At the r2SCAN+rVV10 on rev-vdW-DF2 geometries level, an ordered monolayer of the carboxylic acid C11H5F17O2 (R-COOH → RCOO* + H*, R = 1H,1H,2H,2H-perfluorodecyl, H* on a surface anion) on uncoated hexagonal La2O3 (0001) (molecular coverage 2.49 nm⁻², 1 per periodic cell) (remark: not checked against measurements; includes a rearrangement of the surface) shows a reaction energy per molecule (from the uncoated surface and the gas, negative if favourable) of -2.88 eV.
At the optB88-vdW on rev-vdW-DF2 geometries level, an ordered monolayer of the amine C18H39N (R-NH2 → RNH2*, R = octadecyl) on bare Rh(111) (4.6 molecules per nm², 2 per cell) (remark: not checked against measurements) shows a reaction energy per molecule (from the uncoated surface and the gas, negative if favourable) of -3.10 eV.